Simulation summary

We ran DFT (r2SCAN) on NbTaSi in No. 46 (in the unit cell of HfTaSi) and found that its average nearest-neighbor distance ⟨d_NN⟩ is 2.647 angstrom and its mean distance between the niobium site and the 15 closest atoms is 3.084 angstrom.

We ran DFT-PBEsol on LaY2LuO6 in No. 6 ([001], [010] shear strain component = +6.75%) and found that its average nearest-neighbor distance ⟨d_NN⟩ is 2.247 angstrom, its shortest bond length from La to its first coordination sphere is 2.295 angstrom and its longest La bond length in the first coordination shell is 2.753 angstrom.

When δ-WN in P-6m2 (+5.4% shear strain between [11-20] and [0001]) is calculated with DFT-PBEsol, the average nearest-neighbor distance ⟨d_NN⟩ is 2.137 angstrom, the shortest bond length from N to its first coordination sphere is 2.137 angstrom and the longest N bond length in the first coordination shell is 2.239 angstrom.

When CaH2 in No. 62 (in the unit cell of SrH2) is calculated with DFT-PBEsol, the average nearest-neighbor distance ⟨d_NN⟩ is 2.404 angstrom and the mean distance between the calcium site and the 9 closest atoms is 2.558 angstrom.

When a nanosheet of ReSeTe is calculated with DFT-PBEsol, the average nearest-neighbor distance ⟨d_NN⟩ is 2.541 angstrom, the geometric thickness (center to center of the outermost atoms) is 3.503 angstrom, the a-axis length is 3.622 angstrom, the cell length b is 5.886 angstrom and the mean distance between the rhenium site and the 6 closest atoms is 2.587 angstrom.

When NiSi in Pmmn (+1.5% biaxial strain in the (001) plane, other dimensions held) is calculated with DFT-PBE, the average nearest-neighbor distance ⟨d_NN⟩ is 2.357 angstrom, the shortest bond length from Ni to its first coordination sphere is 2.357 angstrom and the longest Ni bond length in the first coordination shell is 2.712 angstrom.

When GeSiO4 in No. 65 ([001], [010] shear strain component = +3%) is calculated with DFT-PBE, the average nearest-neighbor distance ⟨d_NN⟩ is 1.813 angstrom, the shortest bond length from O to its first coordination sphere is 1.788 angstrom and the longest O bond length in the first coordination shell is 1.955 angstrom.

We ran DFT (LDA) on a nanosheet of WS2 (biaxial strain ε_∥ = -1.5%) and found that its average nearest-neighbor distance ⟨d_NN⟩ is 2.375 angstrom, its geometric thickness (center to center of the outermost atoms) is 3.154 angstrom, its shortest bond length from W to its first coordination sphere is 2.375 angstrom and its longest W bond length in the first coordination shell is 2.375 angstrom.

When FePdAs2Se2 in P21 (+1.5% shear strain between [100] and [010]) is calculated with DFT-PBEsol, the average nearest-neighbor distance ⟨d_NN⟩ is 2.352 angstrom, the shortest bond length from Se to its first coordination sphere is 2.323 angstrom and the longest Se bond length in the first coordination shell is 2.585 angstrom.

We ran DFT-PBE on BaSnO3 in No. 65 (in the unit cell of PbSnO3) and found that its average nearest-neighbor distance ⟨d_NN⟩ is 2.247 angstrom and its mean distance between the barium site and the 5 closest atoms is 2.934 angstrom.

We ran DFT (LDA) on a nanosheet of NiSBr (+6% uniaxial strain along the shortest lattice vector, other dimensions fixed) and found that its average nearest-neighbor distance ⟨d_NN⟩ is 2.296 angstrom, its geometric thickness (center to center of the outermost atoms) is 5.102 angstrom, its shortest bond length from S to its first coordination sphere is 2.249 angstrom and its longest S bond length in the first coordination shell is 2.314 angstrom.

We ran DFT-PBE on body-centered cubic K (remark: doubtful) and found that its average nearest-neighbor distance ⟨d_NN⟩ is 4.539 angstrom, its a-axis length is 5.241 angstrom and its mean distance between the potassium site and the 8 closest atoms is 4.539 angstrom. In the lab, it shows a = 5.321 Å (cI2, 298 K).